Computed values

* SnZrF6, sheet: PBEsol calculated band-gap energy 4.96 eV
* cubic CuInRb2Cl6 (Fm-3m), biaxial ε∥ = -1.2%, (001) plane: r2SCAN (remark: doubtful: the gap is so narrow that the bands may be crossed or inverted) calculated band-gap energy 0.05 eV
* monoclinic Zn2Cd2MgO5 (C2/m), uniaxial strain ∥ [100]: -1.5%: PBE calculated band-gap energy 0.33 eV
* tetragonal ZnMg3O4 (P4/mmm): revTPSS calculated band-gap energy 2.47 eV